Compound	Case	Functional	Remark	Change in the ferromagnetic slab's spin magnetic moment on monolayer formation [μB per molecule]
bare Co(0001)	ordered monolayer of the phosphonic acid C10H6F17O3P (R-PO(OH)2 → RPO3* + H2, R = 1H,1H,2H,2H-perfluorodecyl), 3.81 molecules per nm², 2 per cell	BEEF-vdW on rev-vdW-DF2 geometries	not checked against measurements; uncertain by about 0.2 μB	0.3